Computed values

crystal  space group  system  theory  remark  result
Rb24La7NbSb16O48  Cm  -  r²SCAN  -  magnetization M 0.0 μB per atom
iron gallium oxide FeGaO4  P2_1/c  -  r²SCAN  -  volume per atom 9 Å3/atom
sodium indium telluride NaInTe2  Ibam  -  HSE06  -  theoretical E_g (direct) 1.71 eV; theoretical density 5.08 g/cm^3
K-Pt compound KPt5  P6/mmm  -  r²SCAN  -  shear modulus μ 73 GPa; modulus of elasticity 190 GPa
LaSbO4  P21/c  neutral Sb vacancy, Sb-rich  r2SCAN+rVV10  -  defect formation enthalpy ΔH_f 7.6 eV
Fe-Ni compound Fe7Ni5  Cmmm  -  r²SCAN  -  crystal elongation from the Wulff construction 1.023; flatness of the crystal's equilibrium form 1.02; area-weighted mean surface energy from the Wulff construction 2.37 J m-2; formation energy of a 5 nm nanoparticle 0.176 eV/atom; sphericity of the Wulff shape 0.95
praseodymium rhodium germanide Pr2Rh3Ge  R-3m  -  r²SCAN  4f moments left out  magnetization M 0.0 μB per atom
Cd2Ge2AsP3  C2  -  derived from HSE06, and from the study of doping limits (r2SCAN+rVV10, against HSE06's band edges)  -  Fermi energy range ΔE_F between the two doping limits 1.55 eV